Computed values

With r2SCAN, we obtain for an H atom (neighbours Ga at 1.69 Å (which has 3 O), Ga at 1.82 Å (2 O); nearest O at 2.59 and 2.74 Å) at an O vacancy holding one H (charge -1; as H on metal; the missing O was bonded to 2 Ga and 1 Zn; nearest metals Ga at 1.7 Å, Ga at 1.8 Å, Zn at 3.1 Å, Zn at 3.3 Å and In at 3.4 Å) in low-density a-InGaZnO4 (ρ = 5.24 g/cm³) (remark: such values missed their lab check, which had only other elements; a learned potential made the glass; metals trap two of the electrons, and in HSE06 such forms are almost never as stable as charge +1) a C_Q (e²qQ/h) of ²H of 0.056 MHz and an EFG tensor asymmetry of 0.37.